Computed values

| Crystal | Space group | System | Functional | Remark | Result |
|---|---|---|---|---|---|
| Ba2 Ca1 Pd2 | P4/mbm | (001) facet | r2SCAN | perhaps lowered by a distortion | surface energy 0.5 J/m² |
| Au3Pt on Pd/Pt(111) at a temperature of 150 °C | - | - | Our DFT code (PBE) | - | d-band center relative to the Fermi level -3.29 eV; lowest second-layer exchange energy -0.03 eV; ΔE_ads(CO) -1.72 eV; metal–CO stretching frequency for on-top CO 494 cm^-1; C–O stretching frequency of atop CO 2061 cm^-1 |
| potassium dihydrogen vanadate | P212121 | compare: mixture | PBEsol | - | PBEsol equilibrium volume 13.23 Å³ per atom; E_f (PBEsol) -1.887 eV per atom |
| Mn3GaAl5Ge | Cmcm | - | r2SCAN | the magnetic order is undecided | largest site-resolved magnetic moment 3.34 μ_B; net magnetization 0.20 T; abs(P(EF)) 11 %; energy advantage of parallel spin alignment over the best alternative arrangement -1 meV per magnetic atom |
| Al1 C1 Dy1 Os2 | Cmcm | - | r2SCAN | - | volume per atom 16 Å³ per atom |
| P1 Pt2 Ra2 Si1 | P21 | (100) facet | r2SCAN | - | surface energy 0.7 J/m² |
| Be3HCO3(OH) | Pm | - | r2SCAN+rVV10 | - | self-trapping energy of the hole polaron 0.52 eV; energy of the self-trapped hole level above the valence band maximum 1.87 eV |
| wurtsalt ZnZrN2 | - | - | r2SCAN+D4 | - | E_form -1.2 eV per atom |
| 4H-SiC, doped with 10^19.05 cm⁻³ Al, grown at 1900 °C with anion share 0.8 | - | - | VASP (PBEsol with hybrid band edges) | - | log₁₀ of the hole density in cm⁻³ 16.67; acceptor ionization energy EA 0.354 eV; log10(compensating charge concentration [cm^-3]) 15.63; log₁₀ of the solute saturation concentration in cm⁻³ 19.93; supersaturation Δμ -0.654 eV |
| F6 Sn1 Ti1 | P-1 | - | r2SCAN+rVV10 | - | calculated density 4.20 g/cm³; energy relative to the most stable decomposition products -33 meV/atom; cohesive energy 4.95 eV per atom |
| Cl1 Re3 Se4 | P-1 | - | r2SCAN+rVV10 | - | E_form -0.6 eV per atom |
| YSi2 | P6/mmm | (20-21) surface | PBE | - | surface energy 0.7 J/m² |